DFT results

Calculations on LaScIn4 (space group P6/mmm) with SevenNet-0 (machine-learned potential) yield a bulk modulus of 50 GPa.